Relaxed structures from a DFT study of the aqueous cleavage of the Sn-O bond of Sn(CH3)(OH)2-OSn(OH)2CH3 (a cluster model of a tin-oxo resist) by water; 3 further explicit waters, hydrolysis

They can include metastable forms and fragments. Learned potentials proposed many of the starting structures.

The products' complex (2 C, 18 H, 9 O and 2 Sn atoms, singlet), relaxed in B3LYP-D4 in a continuum of water:
31
pbc="F F F"
C -4.233 0.562 -0.024
Sn -2.123 0.313 -0.016
O -1.005 0.755 -1.649
O -1.289 2.036 0.782
O -1.297 -0.946 1.301
Sn 2.398 0.033 0.531
C 4.22 1.129 0.52
O 1.288 2.14 0.395
O 1.391 -0.451 -1.142
O 0.046 -2.76 -1.258
O 1.193 -0.108 2.158
O -2.407 -1.704 -1.277
O 3.098 -1.882 0.756
H -4.486 1.413 0.621
H -4.55 0.753 -1.058
H -4.691 -0.363 0.353
H -1.287 0.229 -2.414
H 0.283 2.111 0.537
H 4.253 1.751 1.424
H 4.238 1.763 -0.377
H 5.055 0.417 0.509
H 1.43 2.6 -0.447
H 0.603 0.12 -1.319
H 0.324 -3.215 -2.067
H 0.612 -1.938 -1.209
H -1.489 2.131 1.727
H 0.998 0.768 2.528
H -1.522 -2.176 -1.306
H -0.42 -0.617 1.619
H 2.392 -2.539 0.652
H -3.023 -2.322 -0.853

The reactants' complex (2 C, 18 H, 9 O and 2 Sn atoms, singlet), relaxed in B3LYP-D4 in a continuum of water:
31
pbc="F F F"
C -3.597 0.023 -0.681
Sn -1.691 -0.472 0.123
O -0.911 -0.499 -2.163
O -0.855 -2.329 0.085
O -0.232 0.843 0.43
Sn 1.678 0.649 -0.085
C 3.322 1.086 1.191
O 1.549 -1.474 1.07
O 1.769 -0.6 -1.692
O -1.974 -0.611 2.17
O 1.499 2.287 -1.339
O -0.657 2.091 -2.915
O 0.375 -0.878 3.432
H -4.301 0.169 0.148
H -3.916 -0.807 -1.326
H -3.484 0.944 -1.269
H -0.946 0.438 -2.499
H 0.778 -1.963 0.681
H 3.672 2.103 0.974
H 2.974 1.002 2.23
H 4.109 0.348 0.99
H 1.243 -1.286 1.999
H 2.068 -1.488 -1.439
H 0.065 -0.684 -2.128
H -2.694 -1.214 2.41
H 0.154 2.225 -2.344
H 2.329 2.5 -1.793
H -1.328 2.683 -2.544
H 0.327 -1.602 4.074
H -0.539 -0.817 3.03
H -0.784 -2.669 -0.821
